Crystal, Space group, Functional, Result
hexagonal LaIrSb (lanthanum iridium antimonide), "P-62m, no. 189", r²SCAN, formation enthalpy -0.92 eV atom⁻¹
rhombohedral CaAg3F12 (calcium silver fluoride), "R-3c, no. 167", r²SCAN, number of electrons in occupied 4d states per Ag atom 8.8; occupied Ag 4d band centre relative to EF -3.18 eV; number of electrons in occupied 2p states per F atom 5.5; occupied F 2p band centre relative to EF -1.91 eV
monoclinic K2CsAsF6, "P2_1/c, no. 14", r²SCAN, energy above hull (E_hull) 96 meV atom⁻¹; cohesive energy 3.70 eV atom⁻¹; ρ 3.40 g/cc
triclinic K4GeO4, "P-1, no. 2", r²SCAN, formation enthalpy -1.82 eV atom⁻¹
trigonal TlCuMnBr6 (thallium copper manganese bromide), "P312, no. 149", r²SCAN+U+rVV10, m(Tl) -0.04 μB; m(Cu) 0.23 μB; m(Mn) 4.51 μB
cubic Hg3S2F2, "I2_13, no. 199", r²SCAN, elastic stiffness C11 72.6 GPa; elastic stiffness C12 22.9 GPa; elastic stiffness C44 5.2 GPa
monoclinic C4H20MnN4Te2, "C2/c, no. 15", r²SCAN+rVV10, hole effective mass at 7° from the c axis 3.2 m0; hole effective mass at 7° from the normal to the bc plane 8.9 m0; hole effective mass along b 15 m0
tetragonal ordered LaSb0.8As0.2, "I4/mmm, no. 139", r²SCAN+rVV10, "L* value 66; a* value -1; CIELAB b* (+ yellow, − blue) -2; CIELAB chroma C* 2"
Sc2PtGa3, P3m1, r²SCAN, Sc 3d projected DOS at the Fermi level (states/eV per Sc atom) 0.83; Pt 5d projected DOS at the Fermi level (states/eV per Pt atom) 0.31; Ga 4s projected DOS at the Fermi level (states/eV per Ga atom) 0.034; Ga 4p projected DOS at the Fermi level (states/eV per Ga atom) 0.32
orthorhombic SbOF3, "P2_12_12_1, no. 19", r²SCAN, mean Bader atomic volume of antimony 8.8 Å³; mean Bader atomic volume of oxygen 14.9 Å³; mean Bader atomic volume of fluorine 14.1 Å³
orthorhombic C2H12F6N2Si, "Pnnm, no. 58", r²SCAN+rVV10, energy separation ΔE to the next valence band 0.00 eV
Rb2Eu2SbAs, P4mm, r²SCAN+rVV10, energy above hull (E_hull) 76 meV atom⁻¹; cohesive energy 2.99 eV atom⁻¹; ρ 4.67 g/cc; formation energy per atom including spin-orbit coupling -0.937 eV atom⁻¹